crystal & method & remark & result \\
\hline
a single Pt adatom at a close-packed step of Nb(110) & transition-state theory on PBEsol & the same calculation in r2SCAN+rVV10 missed its lab check on barriers; the prefactor is assumed, and may be tenfold off & kex,down per path (T = 25 °C) 110 s⁻¹; kex,down per path (T = 100 °C) 11000 s⁻¹; kex,down per path (T = 250 °C) 2.2e+06 s⁻¹; kex,down per path (T = 400 °C) 4.2e+07 s⁻¹ \\
isolated Sn adatom on Ti(0001) at an A step (square microfacet) & transition-state theory on r2SCAN+rVV10 with PBEsol's prefactor & this method missed its lab check on barriers; the prefactor is assumed, and may be tenfold off & kex,down per path (T = 25 °C) 1.7e+09 s⁻¹; kex,down per path (T = 100 °C) 6.9e+09 s⁻¹; kex,down per path (T = 250 °C) 3.3e+10 s⁻¹; kex,down per path (T = 400 °C) 8e+10 s⁻¹ \\
isolated Ni adatom on Rh(111) at an A step (square microfacet) & transition-state theory on r2SCAN+rVV10 with PBEsol's prefactor & this method missed its lab check on barriers; the slab's magnetism may be an artefact; the prefactor is assumed, and may be tenfold off & kex,down per path (T = 25 °C) 1200 s⁻¹; kex,down per path (T = 100 °C) 88000 s⁻¹; kex,down per path (T = 250 °C) 1.2e+07 s⁻¹; kex,down per path (T = 400 °C) 1.8e+08 s⁻¹ \\
isolated W atom adsorbed at the B-type ledge of Cu(111) (triangular microfacet geometry) & transition-state theory on RPBE with r2SCAN+rVV10's prefactor & the same calculation in r2SCAN+rVV10 missed its lab check on barriers; the adatom is metastable, as it's lower once it enters or rearranges the surface; functionals disagree on its spin; the prefactor is assumed, and may be tenfold off; only a scale, as the barrier is under 3 kT & kex,down per path (T = 25 °C) 9.7e+11 s⁻¹; kex,down per path (T = 100 °C) 9.7e+11 s⁻¹; kex,down per path (T = 250 °C) 9.8e+11 s⁻¹; kex,down per path (T = 400 °C) 9.9e+11 s⁻¹ \\
isolated Mg adatom on Al(111) at an A step (square microfacet) & transition-state theory on RPBE with r2SCAN+rVV10's prefactor & the same calculation in r2SCAN+rVV10 missed its lab check on barriers; the prefactor is assumed, and may be tenfold off & kex,down per path (T = 25 °C) 3.4e+10 s⁻¹; kex,down per path (T = 100 °C) 7.3e+10 s⁻¹ \\
single Mo adatom at an A step (with a square microfacet) of fcc Co(111) & transition-state theory on r2SCAN+rVV10 with RPBE's prefactor & this method missed its lab check on barriers; the adatom is metastable, as it's lower once it enters or rearranges the surface; functionals disagree on its spin; the prefactor is assumed, and may be tenfold off & kex,down per path (T = 25 °C) 9e+08 s⁻¹; kex,down per path (T = 100 °C) 4.7e+09 s⁻¹; kex,down per path (T = 250 °C) 3.1e+10 s⁻¹; kex,down per path (T = 400 °C) 8.7e+10 s⁻¹ \\
a single Zr adatom at a B step (with a triangular microfacet) of Pd(111) & transition-state theory on RPBE with PBEsol's prefactor & the same calculation in r2SCAN+rVV10 missed its lab check on barriers; the search for paths was incomplete; the adatom is metastable, as it's lower once it enters or rearranges the surface; a saddle lies slightly off the traced path; the slab's magnetism may be an artefact; the prefactor is assumed, and may be tenfold off; only a scale, as the barrier is under 3 kT & kex,down per path (T = 25 °C) 2.4e+11 s⁻¹; kex,down per path (T = 100 °C) 4e+11 s⁻¹; kex,down per path (T = 250 °C) 7e+11 s⁻¹; kex,down per path (T = 400 °C) 9.7e+11 s⁻¹ \\
isolated Ir atom adsorbed at the B-type ledge of Pt(111) (triangular microfacet geometry) & transition-state theory on RPBE with PBEsol's prefactor & the same calculation in r2SCAN+rVV10 missed its lab check on barriers; functionals disagree on its spin; the prefactor is assumed, and may be tenfold off & kex,down per path (T = 25 °C) 51000 s⁻¹; kex,down per path (T = 100 °C) 1.8e+06 s⁻¹; kex,down per path (T = 250 °C) 1e+08 s⁻¹; kex,down per path (T = 400 °C) 9.7e+08 s⁻¹ \\
isolated Au adatom on Hf(0001) at an A step (square microfacet) & transition-state theory on PBEsol & the same calculation in r2SCAN+rVV10 missed its lab check on barriers; the prefactor is assumed, and may be tenfold off & kex,down per path (T = 25 °C) 0.076 s⁻¹; kex,down per path (T = 100 °C) 35 s⁻¹; kex,down per path (T = 250 °C) 39000 s⁻¹; kex,down per path (T = 400 °C) 1.9e+06 s⁻¹ \\
isolated Zn atom adsorbed at the B-type ledge of Au(111) (triangular microfacet geometry) & transition-state theory on RPBE with r2SCAN+rVV10's prefactor & the same calculation in r2SCAN+rVV10 missed its lab check on barriers; the prefactor is assumed, and may be tenfold off & kex,down per path (T = 25 °C) 1e+10 s⁻¹; kex,down per path (T = 100 °C) 3e+10 s⁻¹ \\
single tantalum adatom at a close-packed step of Ir(100) & transition-state theory on PBEsol with r2SCAN+rVV10's prefactor & the same calculation in r2SCAN+rVV10 missed its lab check on barriers; the prefactor is assumed, and may be tenfold off & kex,down per path (T = 25 °C) 6.8e-12 s⁻¹; kex,down per path (T = 100 °C) 3.6e-07 s⁻¹; kex,down per path (T = 250 °C) 0.089 s⁻¹; kex,down per path (T = 400 °C) 87 s⁻¹ \\
single Ru adatom at the triangular-microfacet B-type step edge of Ru(0001), Ta-substituted at every third edge site & transition-state theory on r2SCAN+rVV10 with PBEsol's prefactor & this method missed its lab check on barriers; the program warned about an electronic state; the slab's magnetism may be an artefact; the added element's arrangement is assumed; the prefactor is assumed, and may be tenfold off & kex,down per path (T = 25 °C) 240 s⁻¹; kex,down per path (T = 100 °C) 26000 s⁻¹; kex,down per path (T = 250 °C) 5.7e+06 s⁻¹; kex,down per path (T = 400 °C) 1.1e+08 s⁻¹ \\
a single Nb adatom at a close-packed step of Ta(110) & transition-state theory on RPBE with PBEsol's prefactor & the same calculation in r2SCAN+rVV10 missed its lab check on barriers; the prefactor is assumed, and may be tenfold off & kex,down per path (T = 25 °C) 900000 s⁻¹; kex,down per path (T = 100 °C) 1.7e+07 s⁻¹; kex,down per path (T = 250 °C) 4.8e+08 s⁻¹; kex,down per path (T = 400 °C) 3.1e+09 s⁻¹ \\
single antimony adatom at a close-packed step of Ag(100) & transition-state theory on RPBE with r2SCAN+rVV10's prefactor & the same calculation in r2SCAN+rVV10 missed its lab check on barriers; the prefactor is assumed, and may be tenfold off & kex,down per path (T = 25 °C) 16000 s⁻¹; kex,down per path (T = 100 °C) 700000 s⁻¹; kex,down per path (T = 250 °C) 5.2e+07 s⁻¹; kex,down per path (T = 400 °C) 5.6e+08 s⁻¹ \\